Computed values

When the reaction RuCp2 → Ru(C5H5)* + C5H5* (opening one of the surface's Si-O bonds; RuCp2 = bis(cyclopentadienyl)ruthenium) on dried a-SiO₂ substrate with strained Si exposed at the surface and free OH at 1.4 groups/nm² (surface cell area 1.45 nm², p = 10 Pa) is calculated with transition-state theory on ωB97M-V//r2SCAN+rVV10 (remark: r2SCAN+rVV10 missed its lab check on sticking probabilities; an unconfirmed saddle; one patch of a glass that a learned potential made; the slab has a lower form; with estimated vibrations), the Arrhenius activation energy of the surface reaction starting from the adsorbed state at 250 °C is 1.19 eV, the log10 of the surface reaction rate constant relative to the adsorbed state, k in s⁻¹, T = 250 °C is 0.7, the log10 of the rate constant of the reverse reaction in s⁻¹ at 250 °C is 9.3 and the log10(r_fwd / s⁻¹) per site at 250 °C, reverse reaction neglected is -4.4.
We ran transition-state theory on r2SCAN+rVV10 on the reaction Cu-[C4H11Si]* + HfCl4 → Cu-HfCl3* + [C4H11Si]Cl at a full inhibitor layer of butylsilane (bound by SiH3(nBu) → SiC4H11* + ½ H2; 6.1 per nm²), less one molecule per cell, on clean copper (111) surface (surface cell area 1.48 nm², p = 10 Pa) (remark: not checked against measurements; from a constrained structure, not a true saddle; with estimated vibrations) and found that its Arrhenius activation energy of the surface reaction starting from the adsorbed state at 250 °C is 2.34 eV, its log10 A (s⁻¹), reaction from the adsorbed state, 250 °C is 12.7, its log10 of the surface reaction rate constant relative to the adsorbed state, k in s⁻¹, T = 250 °C is -9.8, its log10 of the rate constant of the reverse reaction in s⁻¹ at 250 °C is 10.1 and its log10 of the reaction probability per impingement at T = 250 °C is -22.8.
When the reaction Ru(tmm)(CO)3 → Ru(tmm)(CO)2* + CO* (Ru(tmm)(CO)3 = tricarbonyl(trimethylenemethane)ruthenium) at a full inhibitor layer of 1-octanethiol (bound by OctSH → C8H17S* + ½ H2; 5.6 per nm²), less one molecule per cell, on bare TiN(100) (1.78 nm² cell, gas at 10 Pa) is calculated with transition-state theory on r2SCAN+rVV10 (remark: not checked against measurements; a higher saddle may lie on the way; from a constrained structure, not a true saddle; its electronic state is in doubt; the reference layer relaxed to a lower form; with estimated vibrations), the Arrhenius activation energy of the surface reaction starting from the adsorbed state at 250 °C is 2.40 eV, the log10 A (s⁻¹), reaction from the adsorbed state, 250 °C is 11.3, the log10 of the surface reaction rate constant relative to the adsorbed state, k in s⁻¹, T = 250 °C is -11.9 and the log10(r_fwd / s⁻¹) per site at 250 °C, reverse reaction neglected is -21.9.
When the reaction C2H5S* + H2O → C2H6S + OH* at a full inhibitor layer of diethyl sulfide (bound by Et2S → C2H5S* + C2H5*; 2.7 per nm²) on clean tungsten (110) surface (surface cell area 1.48 nm², p = 10 Pa) is calculated with transition-state theory on optB88-vdW//r2SCAN+rVV10 (remark: r2SCAN+rVV10 missed its lab check on layers' densities and losses; the reference surface relaxed to a lower form), the Arrhenius activation energy of the surface reaction starting from the adsorbed state at 250 °C is 0.54 eV, the log10 of the surface reaction rate constant relative to the adsorbed state, k in s⁻¹, T = 250 °C is 5.5, the log10 of the rate constant of the reverse reaction in s⁻¹ at 250 °C is 11.2, the kB T² d ln k_des/dT for the gaseous product at 250 °C is 1.42 eV, the log10 of the rate coefficient for desorption of the gaseous product in s⁻¹ at 250 °C is 4.7 and the log10 of the reaction probability per impingement at T = 250 °C is -13.8.